Q: What does r²SCAN give for Pd5Cu2Sb(100) surface (I4/mmm) (slab thickness = 6.1 Å)?
A: The surface energy is 1.48 J/m².

Task: estimate the r²SCAN result for a neutral vanadium-on-Sb antisite in Ti6VSb2 (P-62m) (27-atom host supercell).
Answer: mean outward shift of the defect site's first shell of neighbours -0.126 Å and largest shift of a host atom 0.327 Å

Q: What does HSE give for Y3GaAl3N7 (Cm)?
A: The volume is 13.4 Å³ per atom.

Task: estimate the HSE result for MnAuO3(100) surface (P21/m) (slab thickness = 4.4 Å) (remark: not the ground state).
Answer: electron affinity 4.87 eV